DFT results

Q: What does PBEsol+D3 give for Na substituting for Sr in SrLaAuSTe2 in Cmcm (1 in 6) (remark: doubtful: it includes the strain energy of another functional's geometry)?
A: The substitution energy is 3.27 eV.